{"compound": "tetragonal copper manganese arsenide", "space_group": "P4/nmm, tetragonal", "system": "compare: mixture", "method": "RPBE", "RPBE equilibrium volume [Å3/atom]": 15.22, "formation energy computed using the RPBE functional [eV atom⁻¹]": -0.074, "largest atomic magnetic moment calculated with the RPBE functional [μB]": 3.53}